First-principles data

CO/Ru(0001) with 5.9 CO nm⁻² preadsorbed, 1.02 nm² cell by rev-vdW-DF2 -> shortest C-Ru distance (adsorbate C, surface Ru) 1.89 Å, r(C–O) within the adsorbate 1.16 Å